Crystal  System  Method  Remark  Net Al growth per cycle (200 °C) [atoms/nm²]  Net Ru growth per cycle (200 °C) [atoms/nm²]  Net Al growth per cycle (300 °C) [atoms/nm²]  Net Ru growth per cycle (300 °C) [atoms/nm²]  Net Al growth per cycle (400 °C) [atoms/nm²]  Net Ru growth per cycle (400 °C) [atoms/nm²]
thermal ALD of RuAl on Al/Ru-terminated RuAl(110) from Ru(EtCp)2, then Al(C2H5)3  doses: 10 Pa for 2 s then 100 Pa for 10 s, with 5 s purges  a mean-field microkinetic model on rev-vdW-DF2 (worse than guessing on published processes)  this model missed its lab check; the model has no sink for the precursor's carbon, so any that stays limits growth; no growth of RuAl, with solid C favoured; that may be false, as this functional puts deposition too far uphill  0.00  0.00  0.00  0.00  0.00  0.00